Calculated properties

r2SCAN run on Zn₂ScAl₃O₈ (Cm) finished: volume = 10.2 Å3/atom